{"formula": "V2O3", "sg": "C2/m", "case": "(100) surface, 9.9 Å film", "observed": "V2O3 (R-3c): work function 4.9 eV (average for clean surface)", "xc": "hybrid DFT (HSE06)", "workfunction [eV]": 5.02}
{"formula": "Nb12Cu3Pb", "sg": "Fm-3", "xc": "rVV10", "DOS near E_F (about ±0.4 eV) [states/eV per atom]": 1.277, "mixing energy relative to Nb3Cu and Nb3Pb in the Pm-3n structure [meV per atom]": 30.63}
{"formula": "MgZnSe2", "sg": "Cm", "case": "neutral Se vacancy (site 5 of 8), 32-atom cell, from the pure elements", "xc": "r2SCAN+D4", "energy of formation [eV]": 3.97}
{"formula": "Co3 Ni8(100) surface", "sg": "No. 12", "case": "7.5 Å film", "xc": "DFT-PBEsol", "surface energy per unit area [J/m²]": 2.85}